First-principles data

CuNi3 in Pmmm, No. 47 | DFT (r2SCAN) | total magnetic moment per atom: 0.5 μ_B/atom
Na2Y2NpS6 in C2/m | r²SCAN+rVV10 | total magnetic moment per atom: 0.0 μ_B/atom
PbLaFe2O6 in Imm2 | r²SCAN+U | total magnetic moment per atom: 0.9 μ_B/atom
Fe2GdB2 in I4/mmm, No. 139 | DFT (r2SCAN) | total magnetic moment per atom: 0.8 μ_B/atom
IrBa3KO6 in R-3c, No. 167 | DFT (r2SCAN) | total magnetic moment per atom: 0.0 μ_B/atom
Li3TlPa2Se6 in C2/m | r²SCAN+rVV10 | total magnetic moment per atom: 0.0 μ_B/atom
Zn2LaSr in P4/mmm, No. 123 | DFT (r2SCAN) | total magnetic moment per atom: 0.1 μ_B/atom
MoTl2NaCl6 in R-3m, No. 166 | r²SCAN+U+rVV10 | total magnetic moment per atom: 0.0 μ_B/atom
FeAg2TeO6 in P21/c, No. 14 | r²SCAN+U | total magnetic moment per atom: 0.1 μ_B/atom
PdSc6Se2 in Pnma, No. 62 | DFT (r2SCAN) | total magnetic moment per atom: 0.0 μ_B/atom
Rb2ThPuS4 in P2/m | r²SCAN+rVV10 | total magnetic moment per atom: 0.0 μ_B/atom
GaMnSr2O5 in Fmmm, No. 69 | r²SCAN+U | total magnetic moment per atom: 0.0 μ_B/atom
UTlGeO5 in C2/c, No. 15 | r²SCAN+U | total magnetic moment per atom: 0.0 μ_B/atom
GaRhRuCr in F-43m, No. 216 | DFT (r2SCAN) | total magnetic moment per atom: 0.0 μ_B/atom
NiMn3Mo2 in P63/mmc, No. 194 | DFT (r2SCAN) | total magnetic moment per atom: 0.0 μ_B/atom
PtBa5 in Cm, No. 8 | DFT (r2SCAN) | total magnetic moment per atom: 0.0 μ_B/atom